NiCu3 intermetallic (Pm-3m), (100) facet, spin polarization neglected
functional: r²SCAN
E_surf: 2.0 J/m²

magnesium nickel oxide MgNiO2 (I4_1/amd), (001) facet
functional: r2SCAN+U
E_surf: 1.1 J/m²

thallium(I) nitrate-III (Pnma), (111) facet
functional: r²SCAN
E_surf: 0.1 J/m²

ZnGa2ON2 (P3m1), temperature: 300
functional: r2SCAN+rVV10
lattice thermal conductivity along the c axis at 300 K (BTE, r2SCAN): 33.63 W/mK

SiC (P63)
functional: HSE06
formation energy per atom: -0.2 eV atom⁻¹
experiment: SiC (phase not stated): formation enthalpy = -65.3 kJ/mol, or -0.338 eV/atom (298 K, marked uncertain)

barium zirconium vanadium oxide BaZr4V6O15 (Im-3m), temperature: 300
functional: Boltzmann equation in PET-OMat, on a structure that the potential relaxed and DFT didn't
direction-averaged lattice thermal conductivity at 300 K from the phonon BTE with a machine-learning interatomic potential: 5.91 W/mK
phonon thermal conductivity in the direction of highest conductivity at 300 K from Boltzmann transport calculations with an ML potential: 5.91 W/mK
MLIP-BTE phonon thermal conductivity at 300 K, minimised over all directions: 5.91 W/mK
lattice thermal conductivity anisotropy ratio κ_max/κ_min at 300 K (BTE, machine-learned potential): 1.00
isotropic average of κ_l at 300 K in the absence of isotopic disorder (MLFF-based Boltzmann transport calculation): 5.96 W/mK
average phonon linewidth as a percentage of frequency at 300 K from a BTE calculation with a machine learning potential (MLP): 1.34 %

CdAsP (P4_12_12), temperature: 600, bands: hse06, carriers: electrons, doping: 19
functional: r2SCAN's bands fitted to HSE06's (with spin-orbit coupling)
SOC-included HSE06 gap of the input bands: 1.96 eV

iridium aluminum silicide IrAlSi6 (R-3)
functional: HSEsol
net magnetization: 0.0 μB per atom